First-principles data

Within DFT (PBE), Mg3Ti2O7 in Cmc21 (biaxially strained by +2.4% in the (001) plane) is found to have an effective mass of electrons of 2.83 m0.

ordered Ge0.25Si0.75 in Pm (-4.5% (001) biaxial strain, out-of-plane dimension fixed) was studied in Tersoff (force field), where its elastic strain energy equals 65.91 meV atom⁻¹ and its average in-plane stress (σxx + σyy)/2 (tensile > 0) equals -12.44 GPa.

Within MACE-MPA-0 (machine-learned potential), Al6N3P2As in P3m1 is found to have an elastic stiffness c44 of 44.50 GPa, a VRH Poisson's ratio of 0.328, a polycrystalline P-wave velocity of 7.507 km/s, a transverse elastic wave velocity in the polycrystal of 3.796 km/s and a θD from elastic constants of 508.4 K.

Zn3PAs in P-6m2 was studied in SevenNet-l3i5 (machine-learned potential), where its E_f equals -0.2 eV/atom.

MnCo2Ni in Pmma was studied in TPSS, where its DOS near EF (about ±0.2 eV) equals 1.131 states/eV per atom, its spin polarization near the Fermi level equals -22.37 % and its largest atomic spin magnetic moment equals 3.073 μB.

Within rVV10, In8WSSe6 in P3m1 (at 0.5 GPa) is found to have an average volume per atom of 29 Å3/atom.

ordered MgSn0.5Si0.5O3 in R3 was studied in MACE-MPA-0 (machine-learned potential), where its incompressibility equals 155 GPa.

Hf4TaC5 in I4/mmm was studied in MACE-MPA-0 (machine-learned potential), where its lowest zone-center optical phonon frequency (negative if imaginary) equals 97.91 cm⁻¹.

Within DFT (PBEsol), Ti3V2CN4 in R-3m (uniaxial [11-20] strain of +2.4%, laterally clamped) is found to have a DOS near EF (about ±0.2 eV) of 0.493 states/eV per atom.

Within DFT (PBE), ordered Ta0.5Nb0.5N in P4/mmm is found to have a DOS near EF (about ±0.2 eV) of 0.413 states/eV per atom and an average Fermi velocity of 8.438 10⁵ m/s.

AgZn in R-3m was studied in DFT (r2SCAN), where its DOS near EF (about ±0.2 eV) equals 0.277 states/eV per atom.

In3P2Sb in I-4m2 (at 3 GPa) was studied in PBE0, where its theoretical direct gap Eg,dir equals 1.444 eV.

GaAlWO6 in P-421m was studied in PET-MAD-S 1.6 (machine-learned potential), where its incompressibility equals 222 GPa.

Within PBE+D3(BJ), ordered W0.5Mo0.5S2 in C2/m is found to have a reciprocal of the direction-averaged inverse hole effective mass of 0.686 m0.

Within MACE-MPA-0+D3(BJ) (machine-learned potential), B20 CoSi in P213 (+3% shear strain between [001] and [110]) is found to have a lowest zone-center optical phonon frequency (negative if imaginary) of 196.4 cm⁻¹.

AuSbS2 in R-3m was studied in DFT (PBEsol), where its DOS near EF (about ±0.2 eV) equals 0.301 states/eV per atom and its average Fermi velocity equals 7.349 10⁵ m/s.